DFT results

r2SCAN on r2SCAN+rVV10 geometries gives a surface Hf atom (bonded to 3 O and 4 F, and to F of the adsorbate; 2.2 Å below the adsorbate-free surface's top heavy atom) beside intact adsorbed MoF6 on fluorinated m-HfO₂(-111) slab with 18.3 F atoms per nm² of surface (coverage 0.76 per nm²) (remark: the surface is metastable, as it has a lower form; a bond of the surface opens) a ground-state Bader charge of Hf of 2.73 e and a q_Bader(Hf) with the core hole (hole charge included) of 2.92 e.